Compound & Space group & Method & Result \\
\hline
C12H30IN6NaO6 & R-3 & r2SCAN+rVV10 & mean Bader basin volume (Na) 8.5 Å³; mean Bader basin volume (C) 6.1 Å³; mean Bader basin volume (O) 16.1 Å³; mean Bader basin volume (N) 14.4 Å³; mean Bader basin volume (H) 4.8 Å³; mean Bader basin volume (I) 52.8 Å³ \\
BiSb$_2$Zr$_2$ & P4/mbm & r2SCAN meta-GGA & resistivity times mean free path along worst axis 27.4 ×10⁻¹⁶ Ω m² \\